compound & symmetry & case & theory & remark & result \\
\hline
NbAl$_{3}$ & #139 & W atom occupying an Al lattice site (W$_{\mathrm{Al}}$), most stable of the symmetry-inequivalent sites & PBEsol on r2SCAN geometries & not checked against measurements & dissolution energy of W with elemental bulk W and Al as reference states 2.31 eV \\
a-InGaO (In:Ga = 2:1) & - & O atom (bonded to 3 In and 1 Ga at 1.81 to 2.63 Å), melt-quench model no. 3, without defects & HSE06 on r2SCAN geometries & such values missed their lab check; a learned potential made the glass & ¹⁷O quadrupolar coupling constant C_Q 3.28 MHz \\
InGaZnO$_{4}$ in a low-density amorphous state at 5.24 g/cm³ & - & O atom (bonded to 4 In; 3.48 Å from the defect) at an O vacancy with one H 2.6 Å away (charge -1; as H on metal; the missing O was bonded to 2 In and 2 Zn; the metals nearest to the vacant site are In at 1.6 Å, In at 2.0 Å, Zn at 2.2 Å, Zn at 2.3 Å and Ga at 3.4 Å) & LAK on r2SCAN geometries & such values missed their lab check; a learned potential made the glass; metals trap two of the electrons, and in HSE06 such forms are almost never as stable as charge +1 & ¹⁷O quadrupolar coupling constant C_Q -2.39 MHz \\
antiparallel ZnBr$_{2}$/ZrSe$_{2}$ heterobilayer (CdI$_{2}$-type ZnBr$_{2}$ on top) in AbC BaC stacking & - & sites labeled bottom to top, uppercase for anions and lowercase for cations, strained to the same lattice parameter & DFT-LDA & not checked against measurements; rough, as the gap is nearly or fully closed & VBM energy with the top-side vacuum level set to zero -5.521 eV; CBM vs. vacuum (top surface) -5.378 eV \\
amorphous In-Ga-Zn-O (In:Ga:Zn = 2:3:1) & - & In atom (bonded to 6 O; 3.63 Å from the defect) at an O vacancy (charge +2; the missing O was bonded to 2 In and 1 Ga; nearest metals In at 2.1 Å, In at 2.4 Å, Ga at 2.8 Å, Ga at 3.1 Å and Zn at 3.3 Å) & DFT (r2SCAN) & not checked against measurements; a learned potential made the glass; includes a lasting rearrangement of the glass; without the cell's charged background, about 0.2 eV higher per unit of positive charge; with the core hole its sign may differ & initial-state ΔBE(In 1s) vs. the In mean in the defect-free film 0.32 eV; In 1s BE shift (initial state only, same atom, defective minus pristine) -0.15 eV \\
cubic Y$_{2}$O$_{3}$ & - & N atom occupying an O lattice site (N$_{\mathrm{O}}$), N↑ − N↓ equivalent to 1 μB at q = +4 and 2 μB at q = +3, higher-lying local minimum at q = +3 & DD-r2SCAN & it has rearranged away from the named sites; one charge is never the lowest (negative U); the host also self-traps holes; such values missed their lab check & E$_{em}$ for hole capture at q = +3 (vertical, if radiative) 2.40 eV; vertical hole photoionization energy of the defect in charge state +4 4.61 eV \\
SiH$_{3}$SiHSiH$_{3}$ on Si-terminated IrSi(011) (cell axes b < a < c) pre-covered with 7.6 Si/nm² & - & slab cell with a surface area of 1.57 nm² & rev-vdW-DF2 & this method missed its lab check on clean surfaces; an adsorbate has partly split; an adsorbed state may be short-lived & change in E$_{ads}$ with respect to the pristine surface (positive = less strongly bound) 1.09 eV \\
Q³ α-cristobalite SiO$_{2}$(101) surface (4.9 SiOH nm⁻²) & - & band of the Si-O stretch of OH bonded to Si (mixed with the motion of the slab's own bonds; the lower in wavenumber of 2 such; one mode per cell) at the reacting site after the step O-SiMe3* + HfCl4 → O-HfCl3* + SiMe3Cl (earlier: SiMe3(NMe2) binds at O-H and loses NMe2 as HNMe2), 1.6 nm² per periodic cell & rev-vdW-DF2 & the product may have lower forms & mean length of the bonds involved in the stretch 1.648 angstrom \\
Cr on free-standing pristine 1L 1H-WSe$_{2}$ under +6% biaxial strain (tensile) & - & - & RPBE on r2SCAN+rVV10 geometries & the same calculation in r2SCAN+rVV10 missed its lab check; the top is a crossing of two electronic states & penetration transition-state energy vs. free atom -0.02 eV \\
clean monoclinic ZrO$_{2}$($\bar{1}$11) surface & - & O atom (bonded to 2 H, and to Zr of the surface; donating an H bond to O) of intact adsorbed H2O, at a coverage of 0.75/nm² & r2SCAN ΔSCF on r2SCAN+rVV10 geometries & not checked against measurements; at best metastable, as a reacted form is lower & E$_{B}$(O 1s) − E$_{B}$(O 1s of O bonded to 2 H in gas-phase H$_{2}$O) -1.70 eV; initial-state part of BE(O 1s) − BE(1s of O bonded to 2 H in H$_{2}$O gas) 1.02 eV; O 1s core-level shift minus its initial-state part, relative to O bonded to 2 H in gas-phase H$_{2}$O -2.72 eV \\
GaN/Si$_{3}$N$_{4}$ heterostructure formed on the polar surfaces of GaN & - & N vacancy (charge -1; 3.3 Å into the GaN from the interface at the N face (000-1) of GaN; nearest its centre are Ga at 1.7 Å, Ga at 1.8 Å and Ga at 1.9 Å) in a stack & PBEsol on HSE06 geometries & atoms' shifts narrowly missed their lab check; one small model of the interface & initial-state Ga 2p binding energy shift due to the defect, for a single atom 1.7 Å from the defect centre -0.11 eV; initial-state Ga 2p binding energy shift due to the defect, for a single atom 1.8 Å from the defect centre -0.18 eV; initial-state Ga 2p core-level shift (CLS) in binding energy due to the defect for a single atom at 1.9 Å from its centre (lower in value of 2 inequivalent sites there) -0.62 eV; defect-induced ΔE$_{B}$(Ga 2p) (initial state, one atom 1.9 Å from the defect center, higher of 2 distinct values there) -0.27 eV; initial-state N 1s binding energy shift due to the defect, for a single atom 2.9 Å from the defect centre -0.27 eV; initial-state N 1s core-level shift (CLS) in binding energy due to the defect for a single atom at 3.1 Å from its centre (lower in value of 2 inequivalent sites there) -0.29 eV \\
NH2NH adsorbed on Mo(321) precovered with 5.4 I per nm² & - & 1.11 nm² cell & optB88-vdW//rev-vdW-DF2 & the same calculation in rev-vdW-DF2 missed its lab check on clean surfaces; the layer rearranges into a higher form than its reference, and a lower one may exist & formation energy ΔE$_{f}$ with respect to gaseous NH$_{3}$ and H$_{2}$ 0.54 eV; change in E$_{ads}$ with respect to the pristine surface (positive = less strongly bound) 0.90 eV \\
diamond-cubic Ge & - & Ag on a lattice site (Ag$_{\mathrm{Ge}}$), at the measured lattice, charge +1, atom: Ge with 1 Ag at 2.43 Å and 3 Ge at 2.44 Å, 2.4 Å from the defect & PBEsol ΔSCF on r2SCAN geometries & such values missed their lab check; the ground state's spin is unsure; one k-point can split like atoms by about 0.3 eV; less sure, as charge may have moved towards the hole & Ge 2p core-level shift (CLS) referenced to the ideal bulk crystal -0.53 eV \\
a-GaZnO (Ga:Zn = 1:1) & - & Ga atom (neighbours O at 1.83, 1.84 and 1.85 Å; H at 1.66 Å; nearest metal Ga at 3.05 Å; 1.66 Å from the defect) at an O vacancy holding one H (charge 0; as H on metal; the missing O was bonded to 3 Ga; nearest metals Ga at 1.6 Å, Ga at 2.0 Å, Ga at 2.1 Å, Zn at 3.2 Å and Zn at 3.3 Å) & HSE06 on r2SCAN geometries & a learned potential made the glass; it may ionize in a larger cell; this form is never the stable one in HSE06 & local s spin magnetization inside the PAW sphere 0.032 electrons; p spin population ρ$_{p}$ inside the atom's PAW sphere 0.051 electrons; local d spin magnetization in the PAW sphere 0.012 electrons \\
Au_2 on clean rutile TiO$_{2}$(110) & - & most stable of the structures adsorbed flat & r2SCAN+rVV10 & depends on the slab's thickness & r$_{min}$(Au-Au) within the cluster 2.50 angstrom; shortest adsorbate–O(surface) distance 2.24 angstrom; cluster net charge from Bader analysis 0.11 e; μ$_{spin}$(cluster), Hirshfeld 0.0 Bohr magnetons; cluster–support adhesion energy, E$_{adh}$ (gas-phase cluster fixed in the adsorbed geometry as reference, positive for binding) 2.19 eV \\
amorphous In-Ga-Zn-O (In:Ga:Zn = 1:4:1) & - & Ga atom (bonded to 5 O; 2.80 Å from the defect) at interstitial H (charge +1; as a hydroxyl; nearest metals Ga at 2.5 Å, Ga at 2.5 Å, Ga at 2.8 Å, Ga at 2.8 Å and In at 3.0 Å) & DFT (r2SCAN) & not checked against measurements; a learned potential made the glass; without the cell's charged background, about 0.2 eV higher per unit of positive charge; with the core hole its sign may differ & initial-state ΔBE(Ga 1s) vs. the Ga mean in the defect-free film 0.06 eV; Ga 1s BE shift (initial state only, same atom, defective minus pristine) 0.14 eV \\
bare GaN(10$\bar{1}$0) surface & - & surface Ga atom (bonded to 3 N, and to O of the adsorbate; 0.1 Å below the adsorbate-free surface's top heavy atom; one of 2 alike) beside reacted H2O2 (split into HO2 (on Ga) and H (on N)), at a coverage of 1.01/nm² & r2SCAN ΔSCF on r2SCAN+rVV10 geometries & its lab check passed, but had no case like this; its calibration, in a metal, may not carry over; other products may be lower & Ga 2p3/2 binding energy (referenced to the vacuum level of the adsorbate-free surface, calibrated to one measured line) 1121.96 eV \\
amorphous In-Zn oxide (In:Zn = 2:1) & - & Zn atom (neighbours O at 1.84, 1.88 and 1.92 Å; nearest metal Zn at 2.71 Å; 2.68 Å from the defect) at an O vacancy (charge +2; the missing O was bonded to 1 In and 3 Zn; nearest metals Zn at 1.8 Å, Zn at 2.0 Å, In at 2.7 Å, Zn at 2.7 Å and In at 3.3 Å) & LAK on r2SCAN geometries & such values missed their lab check; a learned potential made the glass & ⁶⁷Zn quadrupole coupling constant (C_Q) 53.7 MHz; η$_{Q}$ 0.37 \\
clean Al(111) & - & ordered monolayer of the carboxylic acid C12H22O2 (R-COOH → RCOO* + ½ H2, R = undec-10-enyl), grafting density 4.84 molecules/nm², 1 per simulation cell & optB88-vdW on rev-vdW-DF2 geometries & this kind of calculation missed its lab check; such changes were mostly too negative; noisy by about 0.05 eV; a thicker slab binds a little more weakly & coating-induced work function change -1.33 eV \\
amorphous In-Ga-Zn oxide (In:Ga:Zn = 5:1:3) & - & Zn atom (neighbours O at 2.08, 2.09, 2.13, 2.27 and 2.33 Å; H at 1.73 Å; nearest metal In at 2.88 Å; 1.73 Å from the defect) at two interstitial H from a split H2 (charge 0; as one H on metal and a hydroxyl; the metals nearest to either H are Zn at 1.7 Å, Zn at 2.0 Å, In at 2.5 Å, In at 2.6 Å and In at 2.6 Å) & LAK ΔSCF on r2SCAN geometries & not checked against measurements; a learned potential made the glass & Zn 2p BE shift vs. mean Zn BE of the defect-free film -0.11 eV \\
(111) face of silicon in which each topmost atom carries one CH$_{3}$ & - & O atom (in HO2Ru; bonded to Ru) of reacted RuO4 (split into HORu (with H from the slab, on C) and 3 × O (on Si)), at a coverage of 0.87/nm² & r2SCAN ΔSCF on r2SCAN+rVV10 geometries & not checked against measurements; other products may be lower & initial-state term of ΔE$_{B}$(O 1s) relative to O attached to Ru in RuO$_{4}$ gas -3.19 eV \\
hydroxylated β-Ga$_{2}$O$_{3}$(010) (5.8 terminal OH/nm², 5.8 bridging OH/nm²) & - & surface O atom (bonded to 2 Ga, and to Ga of the adsorbate; 1.8 Å below the adsorbate-free surface's top heavy atom) beside the adsorbed product of the step O-GaMe2* + H2O → O-GaMe(OH)* + CH4 (earlier: GaMe3 binds at O-H and loses Me as CH4), at a coverage of 0.73/nm² & r2SCAN+rVV10 & the product may have lower forms & length of the shortest oxygen–gallium bond 1.85 angstrom; longest O–Ga bond 1.93 angstrom; oxygen–gallium bond distance to the adsorbate 1.85 angstrom \\
HfN & #225 & Mg atom occupying a Hf lattice site (Mg$_{\mathrm{Hf}}$) & DFT (r2SCAN) & - & q$_{Bader}$(Mg) 1.73 e; atomic magnetic moment of magnesium 0 Bohr magnetons; relaxation volume -2.2 Å3; shortest magnesium-nitrogen distance 2.24 angstrom \\
antiferrodistortive SrTiO$_{3}$ & - & pair made of a Na atom occupying a Sr lattice site and a Na atom occupying a Sr lattice site (Na$_{\mathrm{Sr}}$–Na$_{\mathrm{Sr}}$), charge -1, spin 1/2, about C1 symmetry, nucleus: Ti with 6 O at 1.84 to 2.09 Å, 2.07 Å from the atom with the most spin, mean of 2 alike & hybrid DFT (HSE06) & this charge is never the stable one; some of the distortion may be the host's own & p contribution to the site's PAW-sphere spin magnetisation -0.003 electrons; d-projected spin magnetization within the atom's PAW sphere -0.025 electrons \\